Simulation summary

derived from HSE06, and from the study of doping limits (r2SCAN, against HSE06's band edges) predicts that tetragonal Zn4PS2Br (space group I-42m, No. 121) has a width of the Fermi-level window between the doping limits of 0.48 eV.
derived from HSE06, and from the study of doping limits (r2SCAN+rVV10, against HSE06's band edges) predicts that orthorhombic K2TeSe2 (space group Cmc21, No. 36) has a width of the Fermi-level window between the doping limits of 1.73 eV.
derived from HSE06, and from the study of doping limits (r2SCAN+rVV10, against HSE06's band edges) gives tetragonal KAl5Sb4Te2 (space group I-4m2, No. 119) a width of the Fermi-level window between the doping limits of 1.67 eV.
derived from HSE06, and from the study of doping limits (r2SCAN, against HSE06's band edges) predicts that cubic Mg3Ga10Ge3P16 (space group P-43n, No. 218) has a width of the Fermi-level window between the doping limits of 0.66 eV.
derived from HSE06, and from the study of doping limits (r2SCAN, against HSE06's band edges) predicts that tetragonal ZnAl2SiP4 (space group I-42m, No. 121) has a width of the Fermi-level window between the doping limits of 1.41 eV.
derived from HSE06, and from the study of doping limits (r2SCAN, against HSE06's band edges) gives wurtsalt ZnZrN2 a width of the Fermi-level window between the doping limits of 1.05 eV.
derived from HSE06, and from the study of doping limits (r2SCAN, against HSE06's band edges) predicts that rhombohedral Li3Ga4AsTe6 (space group R3, No. 146) has a width of the Fermi-level window between the doping limits of 0.96 eV.
derived from HSE06, and from the study of doping limits (r2SCAN+rVV10, against HSE06's band edges) gives Li2MgSnSe4 (space group Aem2) a width of the Fermi-level window between the doping limits of 0.70 eV.
derived from HSE06, and from the study of doping limits (r2SCAN, against HSE06's band edges) predicts that tetragonal Li2HgZn2SnS6 (space group P-4, No. 81) has a width of the Fermi-level window between the doping limits of 0.30 eV.
derived from HSE06, and from the study of doping limits (r2SCAN, against HSE06's band edges) predicts that Al2CO (space group Pna21) has a width of the Fermi-level window between the doping limits of 1.85 eV.
derived from HSE06, and from the study of doping limits (r2SCAN, against HSE06's band edges) predicts that tetragonal NaZn2AlTe4 (space group I-4, No. 82) has a width of the Fermi-level window between the doping limits of 0.60 eV.
derived from HSE06, and from the study of doping limits (r2SCAN, against HSE06's band edges) gives tetragonal Cu3Cd2In3Si4S16 (space group P-4, No. 81) a width of the Fermi-level window between the doping limits of 0.86 eV.